At the DFT-r2SCAN level, dysprosium oxysulfate(201̄) surface [C2/c, #15] shows a γ_surf of 0.83 J/m².
At the DFT-PBEsol level, TlPaO₃(110) surface [Pm3̄m, #221] shows a γ_surf of 0.92 J/m².
At the DFT-r2SCAN level, melilite-type Ba₂ZnGe₂O₇(101) surface shows a γ_surf of 0.81 J/m².
According to r²SCAN+D4, rhombohedral arsenic telluride(0001) surface has a γ_surf of 0.15 J/m².
At the DFT-r2SCAN level, NdIrGe(101) surface [Pnma, #62] shows a γ_surf of 0.93 J/m².
According to DFT-r2SCAN, ZnInAlO₄(110) surface [Cmcm, #63] has a γ_surf of 1.16 J/m².
At the DFT-r2SCAN level, MoPt₃(011) surface [Pmmn, #59] shows a γ_surf of 2.30 J/m².
According to DFT-r2SCAN, the (21-31) surface of YCdPb [P-62m] has a γ_surf of 0.60 J/m².
At the DFT-r2SCAN level, Y₄Ge₂N(110) surface [I4/mmm, #139] shows a γ_surf of 1.09 J/m².
At the DFT-r2SCAN level, Ba₄Cu₃Mn₂O₄S₄(021) surface [Ibam, #72] shows a γ_surf of 0.68 J/m².
According to DFT-r2SCAN, Ti₂V₂C₃(101) surface [C2/m, #12] has a γ_surf of 2.31 J/m².
According to DFT-r2SCAN, Mn₂Co₃Si(101̄2) surface [P3̄m1, #164] has a γ_surf of 2.43 J/m².
According to DFT-r2SCAN, A15 Zr₃Sn(211) surface has a γ_surf of 1.53 J/m².
At the DFT-r2SCAN level, C15 MgZn₂(210) surface shows a γ_surf of 1.06 J/m².
At the DFT-r2SCAN level, Nb₂SiC(101̄1) surface [P6₃/mmc, #194] shows a γ_surf of 2.28 J/m².
At the r²SCAN+rVV10 level, the (101) surface of Si2BAs [I-42d] (remark: may be polar) shows a γ_surf of 1.61 J/m².